First-principles data

When PrTeCl [P4/nmm, No. 129] is calculated with r2SCAN+rVV10, the energy separation ΔE to the next valence band is 0.00 eV.